DFT results

Compound & System & Functional & Remark & log10 θ_mol,eq (fractional, non-reactive) at 250 °C \\
\hline
amorphous SiO2 with 4.1 OH per 100 Å² of surface & diethyl sulfide adsorbed, 1.45 nm² cell, gas at 10 Pa & transition-state theory on ωB97M-V//r²SCAN+rVV10 & not checked against measurements; one patch of a glass that a learned potential made; the slab has a lower form & -3.5 \\
clean tungsten (110) surface & (ethylcyclopentadienyl)(pyrrolyl)ruthenium adsorbed, 1.13 nm² cell, gas at 10 Pa & transition-state theory on optB88-vdW//r²SCAN+rVV10 & not checked against measurements; crowded by its periodic images; the adsorbed molecule has a nearly broken bond & 0.0 \\
non-crystalline Si3N4 with 4.3 surface NH2 and 4.3 surface NH per square nanometer & tetrakis(dimethylamido)hafnium adsorbed on a full inhibitor layer of HCOOH (bound by HCOOH + NH2* → CHO2* + NH3; 4.3 per nm²), less one molecule per cell,, 1.16 nm² cell, gas at 10 Pa & transition-state theory on rev-vdW-DF2//r²SCAN+rVV10 & not checked against measurements; one patch of a glass that a learned potential made; the slab has a lower form; with estimated vibrations & -10.0 \\
bare Ru(0001) & (cyclopentadienyl)tris(dimethylamido)hafnium adsorbed on a full inhibitor layer of ethanethiol (bound by EtSH → C2H5S* + ½ H2; 6.3 per nm²), less one molecule per cell,, 1.57 nm² cell, gas at 10 Pa & transition-state theory on rev-vdW-DF2//r²SCAN+rVV10 & not checked against measurements; with estimated vibrations & -10.4 \\